Simulation summary

AgCu₈Se₆ [R3̄, No. 148] by r2SCAN meta-GGA → interband ε2 (0.5 eV) 19, interband ε2 (0.75 eV) 6.6, interband ε2 (1 eV) 4.7, interband ε2 (1.25 eV) 5.4, interband ε2 (1.5 eV) 4.9, interband ε2 (2 eV) 3.3